Computed values

SiH2CH3 adsorbed on Si-terminated PtSi(011) (axes b < a < c) precovered with 6.3 Cl per nm², 1.58 nm² cell
functional: r2SCAN+rVV10//rev-vdW-DF2
remark: the same calculation in rev-vdW-DF2 missed its lab check on clean surfaces; the surface itself rearranges
formation energy (against CH4(g), SiH4(g) and H2(g)): -0.06 eV
change in adsorption energy from the clean surface (positive if weaker): 0.85 eV

CH/Si-terminated Mo3Si(110) with an N precoverage of 11.8 nm⁻², supercell area of 1.35 nm²
functional: optB88-vdW//rev-vdW-DF2
remark: the same calculation in rev-vdW-DF2 missed its lab check on clean surfaces; the surface itself rearranges; the layer rearranges into a higher form than its reference, and a lower one may exist; the layer has a lower arrangement that the search missed; may include a further rebuilding of the surface
formation energy (against CH4(g) and H2(g)): 0.81 eV
change in adsorption energy from the clean surface (positive if weaker): -0.50 eV

interstitial H near the interfaces of the ZrO2/SiO2 stack on Si(001), 1.3 Å into the amorphous SiO2 from interface 1, the upper (001) face of Si against SiO2, bonded to 1 O at charge +1, bonded to 1 Si at charge -1, Fermi level at the VBM of Si, against H2 molecules
functional: HISS
remark: one site in one model; not converged with the cell's size; its depth differs with its charge; not checked against measurements
formation energy (charge -1): 2.15 eV

Ga vacancy near the Al2SiO5/GaN(0001) interface, 1.5 Å into the GaN from interface 2, the N face, (000-1), of GaN against Al2SiO5, at a site bonded to 4 N, Fermi level at the VBM of GaN, against α-Ga
functional: r2SCAN
remark: one site in one model; the defect moves or rebonds away from this site; includes a wider rearrangement of the stack; not converged with the cell's size; not checked against measurements
formation energy (charge +4): 3.54 eV
formation energy (charge +3): 3.51 eV

As on Ga's site near the interface of pseudomorphic In0.5Ga0.5As on InP(001), 8.1 Å into the In0.5Ga0.5As from interface 1, at a site bonded to 4 As, Fermi level at the VBM of In0.5Ga0.5As, against grey As and α-Ga
functional: HISS
remark: one site in one model; a hybrid's energy for a metal is a doubtful reference; not checked against measurements
formation energy (charge +2): 1.53 eV
formation energy (charge +1): 1.84 eV
formation energy (charge 0): 2.48 eV

CH3O adsorbed on the Mo(321) surface precovered with 6.3 × 10^14 Br atoms/cm², supercell area of 1.11 nm²
functional: RPBE//rev-vdW-DF2
remark: the same calculation in rev-vdW-DF2 missed its lab check on clean surfaces
formation energy (against CH4(g), H2O(g) and H2(g)): 0.59 eV
change in adsorption energy from the clean surface (positive if weaker): 0.76 eV

C at an interstitial site near the interface between (1-100)-oriented 4H-SiC and its SiO2 overlayer, 1.1 Å into the amorphous SiO2 from interface 1, bonded to 1 C + 1 O at charge +2, bonded to 1 O at charge -2, Fermi level at the VBM of 4H-SiC, against graphite
functional: r2SCAN
remark: one site in one model; includes a wider rearrangement of the stack; not checked against measurements
formation energy (charge +2): 0.50 eV

Cl_i in a-In-Ga-Zn-O (In:Ga:Zn = 3:2:1), mean over sites, E_F = E_c, versus ½Cl2
functional: r2SCAN
remark: a learned potential made the glass; not checked against measurements
formation energy (charge -1): -0.67 eV

SiF2CH3 adsorbed on the (131) surface of C54-phase TiSi2 with mixed Si/Ti termination (lattice parameters a < b < c)
functional: optB88-vdW//rev-vdW-DF2
remark: the same calculation in rev-vdW-DF2 missed its lab check
formation energy (against CH4(g), SiH4(g), HF(g) and H2(g)): -3.77 eV

an O vacancy in amorphous In-Sn oxide (In:Sn = 5:1), mean over sites, Fermi level at the conduction band minimum, against ½O2
functional: HISS
remark: a learned potential made the glass; not checked against measurements
formation energy (charge +2): 2.65 eV

CH3C(CH3)NCHCH adspecies on the Al termination of Ni2Al3(10-11)
functional: RPBE//rev-vdW-DF2
remark: the same calculation in rev-vdW-DF2 missed its lab check
formation energy (against CH4(g), NH3(g) and H2(g)): 5.56 eV

Zr(CH3O)(MeCp)2 adsorbed on Al-terminated D023-ZrAl3(110)
functional: optB88-vdW//rev-vdW-DF2
remark: the same calculation in rev-vdW-DF2 missed its lab check; some starts fell apart, so it may be short-lived
formation energy (against Zr(s), CH4(g), H2O(g) and H2(g)): 8.52 eV

CH2CH2OH(ads) on CH2CHCHCH2-precovered Ru(0001) with a CH2CHCHCH2 areal density of 2.0 × 10^14 cm⁻², supercell area of 1.02 nm²
functional: RPBE//rev-vdW-DF2
remark: the same calculation in rev-vdW-DF2 missed its lab check on clean surfaces
formation energy (against CH4(g), H2O(g) and H2(g)): 2.89 eV
change in adsorption energy from the clean surface (positive if weaker): 0.39 eV

Zr(cyclo[C(CH2)CHCHCHCH])(MeCp) adsorbed on Si-terminated ZrSi2(021) (axes c < a < b)
functional: optB88-vdW//rev-vdW-DF2
remark: the same calculation in rev-vdW-DF2 missed its lab check
formation energy (against Zr(s), CH4(g) and H2(g)): 9.00 eV

CHCHCCCHCHCC* on Rh(100)
functional: rev-vdW-DF2
remark: this method missed its lab check
formation energy (against CH4(g) and H2(g)): 7.54 eV

H_i close to the Si(001)–HfO2 boundary, 7.9 Å into the Si from interface 2, the lower (001) face of Si against HfO2, bonded to 2 Si at charge +1, bonded to 1 Si at charge -1, Fermi level at the VBM of Si, against H2 molecules
functional: HSE06
remark: one site in one model; not checked against measurements
formation energy (charge +1): 0.85 eV
formation energy (charge 0): 1.70 eV

near-interface oxygen vacancy in the Al2O3/Ga-terminated GaAs(001) stack, 1.3 Å into the amorphous Al2O3 from interface 2, the lower cation-terminated (001) face of GaAs against Al2O3, at a site bonded to 2 Al + 1 Ga, Fermi level at the VBM of GaAs, against O2 molecules
functional: HISS
remark: one site in one model; not converged with the cell's size; a lower structure may be missing; not checked against measurements
formation energy (charge +2): 2.88 eV

near-interface Ge vacancy, HfO2/SiO2 on (001) Si0.75Ge0.25 strained to the Si lattice, 1.7 Å into the Si0.75Ge0.25 from interface 4, the lower (001) face of Si0.75Ge0.25 against SiO2, at a site bonded to 4 Si, Fermi level at the VBM of Si0.75Ge0.25, against Ge
functional: HSE06
remark: one site in one model; the defect moves or rebonds away from this site; its rebonding leaves an atom further out short of a bond; not converged with the cell's size; not checked against measurements
formation energy (charge +2): 2.35 eV

O_i near the SiO2/Si3N4 interface, 5.8 Å into the amorphous SiO2 from interface 1, bonded to 1 O + 1 Si at charge 0, bonded to 2 Si at charge -2, Fermi level at the VBM of amorphous Si3N4, against O2 molecules
functional: HISS
remark: one site in one model; not checked against measurements
formation energy (charge 0): 1.82 eV

Si(CH3)3 adsorbed on Al/Cu-terminated θ-CuAl2(101)
functional: optB88-vdW//rev-vdW-DF2
remark: the same calculation in rev-vdW-DF2 missed its lab check
formation energy (against CH4(g), SiH4(g) and H2(g)): 0.23 eV

interstitial H near the interface of GeO2 on Ge(001), 0.1 Å into the Ge from interface 2, bonded to 1 O at charge +1, bonded to 1 O at charge -1, Fermi level at the VBM of Ge, against H2 molecules
functional: HISS
remark: one site in one model; the H stays a proton, with its electrons on the stack's own atoms; not checked against measurements
formation energy (charge 0): 0.85 eV
formation energy (charge -1): 1.22 eV

interstitial H near the interface of SiO2 on Si0.75Ge0.25(110) strained to Si, 0.3 Å into the Si0.75Ge0.25 from interface 1, bonded to 2 Si at charge +1, bonded to 1 Si at charge -1, Fermi level at the VBM of Si0.75Ge0.25, against H2 molecules
functional: HSE06
remark: one site in one model; its rebonding leaves an atom further out short of a bond; not checked against measurements
formation energy (charge 0): 1.53 eV

In on P's site near the interface of Al2O3 on In-terminated InP(001), 4.7 Å into the InP from interface 2, the lower cation-terminated (001) face of InP against Al2O3, at a site bonded to 4 In, Fermi level at the VBM of InP, against tetragonal In and black P
functional: HISS
remark: one site in one model; a hybrid's energy for a metal is a doubtful reference; not checked against measurements
formation energy (charge +2): 1.50 eV
formation energy (charge +1): 2.23 eV
formation energy (charge 0): 2.86 eV
formation energy (charge -1): 3.95 eV
formation energy (charge -2): 5.54 eV

an Al vacancy near the interface of Si3N4 on the polar faces of Al0.25Ga0.75N, 3.9 Å into the Al0.25Ga0.75N from interface 2, the N face, (000-1), of Al0.25Ga0.75N against Si3N4, at a site bonded to 4 N, Fermi level at the VBM of Al0.25Ga0.75N, against fcc Al
functional: r2SCAN
remark: one site in one model; the defect moves or rebonds away from this site; not checked against measurements
formation energy (charge +3): 8.17 eV
formation energy (charge +2): 8.68 eV

Ni(CH3CH(CH3)NC(CH3)NC(CH3)CH3) adsorbed at the (100) face of NiAl with Al termination
functional: optB88-vdW//rev-vdW-DF2
remark: the same calculation in rev-vdW-DF2 missed its lab check
formation energy (against Ni(s), CH4(g), NH3(g) and H2(g)): 4.11 eV

interstitial oxygen near the interface between amorphous HfO2 and the underlying amorphous Al2O3, located 1.8 Å from interface 1 within a-HfO2, at q = +2 bonded to 2 Al + 1 O, at q = -2 bonded to 4 Al, E_F at the amorphous HfO2 VBM, vs molecular O2
functional: HSE06
remark: one site in one model; the defect moves or rebonds away from this site; its depth differs with its charge; not checked against measurements
formation energy (charge +2): -0.52 eV

N(CH3)2/Al-terminated Al3Ti(110) with an C precoverage of 11.4 nm⁻², supercell area of 1.4 nm²
functional: r2SCAN+rVV10//rev-vdW-DF2
remark: the same calculation in rev-vdW-DF2 missed its lab check on clean surfaces; the surface itself rearranges; an adsorbed state may be short-lived; may include a further rebuilding of the surface
formation energy (against CH4(g), NH3(g) and H2(g)): -0.36 eV
change in adsorption energy from the clean surface (positive if weaker): -1.31 eV

an O vacancy in amorphous In-Si oxide (In:Si = 5:1), mean over sites, Fermi level at the conduction band minimum, against ½O2
functional: HISS
remark: a learned potential made the glass; not checked against measurements
formation energy (charge +2): 3.73 eV

single germanium vacancy near the boundary between SiO2 and (001) Si0.5Ge0.5 pseudomorphically strained to silicon, 3.3 Å deep on the Si0.5Ge0.5 side of interface 2, site with 2 Ge and 2 Si bonds, E_F = E_VBM(Si0.5Ge0.5), μ from Ge
functional: HSE06
remark: one site in one model; a nearby site is lower; a lower state of another sort isn't counted; not converged with the cell's size; not checked against measurements
formation energy (charge -1): 3.71 eV

an As vacancy near the interface of HfO2 on Ga-terminated GaAs(001), 4.7 Å into the GaAs from interface 1, the upper cation-terminated (001) face of GaAs against HfO2, at a site bonded to 4 Ga, Fermi level at the VBM of GaAs, against grey As
functional: HISS
remark: one site in one model; not checked against measurements
formation energy (charge +3): 3.16 eV
formation energy (charge +2): 3.31 eV
formation energy (charge +1): 3.25 eV
formation energy (charge 0): 4.21 eV

H_i close to the Si(001)–Al2O3 boundary, 0.8 Å into the Si from interface 1, the upper (001) face of Si against Al2O3, bonded to 1 O at charge +1, bonded to 1 Si at charge -1, Fermi level at the VBM of Si, against H2 molecules
functional: HSE06
remark: one site in one model; its depth differs with its charge; not checked against measurements
formation energy (charge +1): -0.34 eV

cyclo[CCCHCH2CHCCHCH] adsorbed on Pt(111)
functional: rev-vdW-DF2
remark: this method missed its lab check
formation energy (against CH4(g) and H2(g)): 8.42 eV